First-principles data

We ran r²SCAN, against HSE06's band edges on N on O's site in Cu7GaAl6O14 [C2/m] and found that its depth ΔE of the deepest defect level from the closer of Ec and Ev is 0.60 eV, its acceptor level position above Ev is 0.60 eV, its classical carrier capture barrier ΔEb is 7.73 eV and its E_peak of the acceptor emission is 2.48 eV. We ran DFT (r2SCAN) on the (113) surface of Pd4Sb [P-1] and found that its work function φ is 4.87 eV. When indium borate [R32, no. 155] is calculated with DFT (r2SCAN), the magnetization M is 0.00 μB/atom. When PbLa2O4 [Fd-3m, no. 227] is calculated with hybrid DFT (HSE06), the theoretical minimum vertical gap between the valence and conduction bands is 4.08 eV and the theoretical fundamental gap including spin–orbit effects is 3.25 eV. When neutral Vac(W) in Ge2W8Se13S16 [P-1, no. 2] is calculated with r²SCAN+rVV10, the net magnetic moment of the vacancy supercell relative to the pristine supercell is 0.00 μ_B. We ran r²SCAN+rVV10 on Rb3Mg3CH3Br8 [Ama2, no. 40] and found that its density ρ is 3.70 g/cm³, its E_compound − E_competing phases is 32 meV atom⁻¹ and its cohesive energy (E_coh) is 3.34 eV atom⁻¹. We ran DFT (r2SCAN) on a CuGeB6(1 3 0) slab [Cmce, no. 64] (remark: perhaps lowered by a distortion) and found that its specific surface energy is 1.98 J/m^2. When V2MoO7 [P213, no. 198] is calculated with r²SCAN+U, the maximum local moment m_max is 1.39 μ_B, the magnetization is 0.14 T and the min(E_non-FM) − EFM is 7 meV per magnetic atom. We ran DFT (r2SCAN) on TiW2Au [P42/mmc, no. 131] and found that its K0 is 240 GPa. We ran hybrid DFT (HSE06) on ZnScGaO4 [P2/m, no. 10] and found that its volume is 11.3 Å3/atom. When interstitial H in Tm3B5O12 [Pmna] is calculated with DFT (r2SCAN) (remark: 4f moments left out), the binding energy of an extra hydrogen atom to the host lattice is -2.93 eV, the excess volume of the cell with one added H atom over the pristine cell is 1.7 Å^3 and the net cell magnetic moment change ΔM for one added H atom is 1 μ_B. We ran r²SCAN+rVV10 on the (20-1) surface of As4S4 [C2/c] and found that its specific surface energy is 0.19 J/m^2.